Computed values

Crystal  Space group  Method  Result
Cu2SiO3  Amm2, No. 38  r2SCAN  net magnetic moment μ 0.0 μB per atom
KLi2NbS4  I-42m, No. 121  HSEsol  formation energy -1.3 eV per atom